Crystal, Space group, System, Theory, Density of states within about 0.2 eV of the Fermi level [states/eV per atom], Mean Fermi velocity [10⁵ m/s], Spin polarisation near the Fermi level [%], Largest spin moment on one atom [μB]
RuNi2Ge, Fm-3m, in the RuNi2Sn lattice, SCAN, 0.802, 3.887, -34.84, 1.722